Simulation summary

Calculations on V₂MoSi₂ (P4/mbm, tetragonal) (constrained to the Ta₂MoSi₂ lattice) with PBEsol yield a stiffness matrix element C33 of 149.8 GPa, a stiffness matrix element C44 of 82.62 GPa, a polycrystalline Poisson's ratio ν (Hill average) of 0.225, a longitudinal sound speed in the polycrystalline material of 6.370 km s⁻¹, a S-wave velocity of the polycrystalline material of 3.794 km s⁻¹ and a Debye temperature (elastic) of 506.9 K.
Experimentally, PbSe (Fm-3m) has a Poisson's ratio of 0.28. Calculations on lead selenide (PbSe) (P6₃mc, hexagonal) with BEEF-vdW (remark: doubtful: it relaxed to a cell whose proportions differ from the given one's by over 8%) yield a stiffness matrix element C33 of 9.54 GPa, a stiffness matrix element C44 of 3.50 GPa and a polycrystalline Poisson's ratio ν (Hill average) of 0.272.
With PBEsol, we obtain for AuNi2InSn4 (P-3m1) a stiffness matrix element C33 of 162.0 GPa, a stiffness matrix element C44 of 40.17 GPa, a polycrystalline Poisson's ratio ν (Hill average) of 0.316, a longitudinal sound speed in the polycrystalline material of 3.903 km s⁻¹, a S-wave velocity of the polycrystalline material of 2.026 km s⁻¹ and a Debye temperature (elastic) of 247.3 K.
With PBEsol, we obtain for K2GeBr6 (I4/m) (on the lattice of K2GeCl6) a stiffness matrix element C33 of 55.75 GPa, a stiffness matrix element C44 of 9.74 GPa and a polycrystalline Poisson's ratio ν (Hill average) of 0.394.